Sc₃AsSe₂ in Immm, orthorhombic, (001) face, top layer Se, then Sc; r2SCAN; work function φ: 2.92 eV
TiRhIrZn in F-43m, cubic, (111) face, top layer half a plane of Rh, then Zn; r2SCAN; work function φ: 4.69 eV
ThRh₄B₄ in P4₂/nmc, tetragonal, (001) face, top layer Th, then Rh₂B₂; r2SCAN; work function φ: 2.11 eV
Zr₁₀Ga₆N in P-31m, trigonal, (0001) face, top layer half a plane of Zr, then 3 Ga; r2SCAN; work function φ: 3.42 eV
VMo₂S₄ in C2/m, monoclinic, (100) face, top layer S, then V; r2SCAN; work function φ: 5.87 eV
TaTe₃ in Cmcm, orthorhombic, (010) face, top layer Te, then 2 Te; r2SCAN+rVV10; work function φ: 4.97 eV
Ta4FeP in P4/mcc, (100) surface, ending in P over Ta; r2SCAN; work function φ: 4.42 eV
Mn₂TiV₃(PO₄)₆ in R3, rhombohedral, (01-12) face, top layer half a plane of Mn, then 2 O and 4 O; r2SCAN; work function φ: 6.21 eV
RhIr₅B₄ in C2/m, monoclinic, (20-1) face, top layer Rh, then IrB; r2SCAN; work function φ: 4.89 eV
CaRuZn in Imma, orthorhombic, (001) face, top layer half a plane of Zn, then Ca; r2SCAN; work function φ: 3.09 eV
rock-salt SnP in Fm-3m, (111) surface, ending in Sn over P; r2SCAN; work function φ: 4.52 eV
CuMnCr₄Se₈ in F-43m, cubic, (111) face, top layer Cr, then Cu; r2SCAN; work function φ: 3.98 eV